Ti(CH₃)Cl₃* → TiCl₃* + CH₃* on Si-terminated C54-TiSi₂(111) / rev-vdW-DF2 (remark: this method puts whole depositions too far uphill) / ΔEr (each adsorbed species calculated separately) -0.31 eV
substitutional Cl at a site 4.1 Å below the Cu(111) surface / BEEF-vdW on rescaled rev-vdW-DF2 geometries (remark: the same calculation in rev-vdW-DF2 missed its lab check on pure metals) / substitutional formation energy E_f (μ_Cl from gaseous HCl minus 1/2 H₂, μ_Cu from bulk solid Cu) 2.23 eV
amorphous Si3N4 with 4.3 NH2 and 4.3 NH per nm², MoO2Cl2 adsorbed on a full inhibitor layer of methanesulfonic acid (bound by MeSO3H + NH2* → CH3SO3* + NH3; 3.4 per nm²), 1.16 nm² cell / r2SCAN+rVV10 (remark: not checked against measurements; one patch of a glass that a learned potential made; the slab has a lower form) / adsorption energy for molecular (undissociated) adsorption, negative if favorable -0.80 eV
amorphous Ta2O5 with 4.7 OH per nm², tricarbonyl(2,3-dimethylbutadiene)ruthenium adsorbed, 1.27 nm² cell / transition-state theory on rev-vdW-DF2//r2SCAN+rVV10 (remark: not checked against measurements; one patch of a glass that a learned potential made; the slab has a lower form) / Arrhenius parameter Ea of molecular desorption at 250 °C 0.85 eV / lg(k_des/s⁻¹), molecular desorption, T = 150 °C 8.1 / lg(k_des/s⁻¹), molecular desorption, T = 250 °C 10.0 / lg(k_des/s⁻¹), molecular desorption, T = 350 °C 11.3 / lg(k_des/s⁻¹), molecular desorption, T = 450 °C 12.3
gaseous PHF2, name: difluorophosphine / ωB97M-V//ωB97X-D3(BJ) (remark: the ion is at best metastable) / P 3p character of the added electron's orbital in the geometry-optimised anion 83 % / F 2p character of the added electron's orbital in the geometry-optimised anion 16 % / rms radius of the added electron's orbital at the anion equilibrium geometry 1.6 Å
wurtzite GaN with Sr on 8.33% of the cation sites and Sn on 8.33% of the cation sites, stress-free, one quasi-random Ga40Sr4Sn4N48 cell / r2SCAN+rVV10 (remark: not checked against measurements) / lattice parameter a 3.268 Å / c-axis lattice constant 5.290 Å
dissociation of WCl₃(OH) into WCl₂(OH) and Cl in the gas phase / B2GP-PLYP-D3(BJ)//ωB97X-D3(BJ) (remark: not checked against measurements) / bond dissociation energy at 0 K 3.83 eV
gaseous PGMEA, name: 1-methoxy-2-propyl acetate / ωB97X-D3(BJ) / least positive Hirshfeld (stockholder) charge carried by any one CH₃ group 0.03 e / highest Hirshfeld charge on any CH₃ group 0.11 e / minimum Hirshfeld charge on a single O atom -0.28 e / most positive Hirshfeld charge on a single O atom -0.12 e / sum of Hirshfeld atomic charges in the CH₂ group 0.08 e / sum of Hirshfeld atomic charges in the CH group 0.09 e
generalized stacking fault at half of the 1/6[112̄] displacement on (111) in a random fcc Au₀.₇₅Pd₀.₂₅ alloy, local composition same as the bulk alloy (unsegregated) / RPBE on r2SCAN geometries (remark: not checked against measurements) / γ-surface energy 108 mJ/m²
the reaction RhCl(CO)2* + Zn* → Rh(CO)2* + ZnCl* on Rh(111) / harmonic transition-state theory on RPBE//rev-vdW-DF2 (remark: close to its periodic image, so may depend on the cell's size; a lower path, on which other bonds change too, may exist) / log10(kf/s⁻¹) at 200 °C, per site at unit coverages 11.2 / log10(kf/s⁻¹) at 300 °C, per site at unit coverages 11.6 / log10(kf/s⁻¹) at 400 °C, per site at unit coverages 11.9 / common logarithm of the rate constant of the back reaction in s⁻¹ per site, at 300 °C and unit coverages 8.0
Al-for-Si substitution at the Ti(0001)/Si-terminated CoSi₂(111) CSL interface, Γ = 1/0.86 atoms/nm², 7:12 interface supercell, twisted by 10.9°, Ti lattice strained -2.2% and -2.2% / RPBE (remark: not checked against measurements; an idealized interface, with no sites tried inside the Ti; the partner has distorted; the interface was relaxed in a higher electronic state) / min E_seg vs. substitutional solute in bulk CoSi₂ (E_seg < 0: segregation favored) -0.26 eV
Ta₂C (#164), cobalt interstitial migration / optB86b-vdW on r2SCAN geometries (remark: not checked against measurements) / activation energy for migration within the (001) plane 2.45 eV / upper bound on the barrier to 3D long-range migration, Em 3.57 eV / E_sol of Co at the highest saddle point (μ_Co = E_bulk) 6.17 eV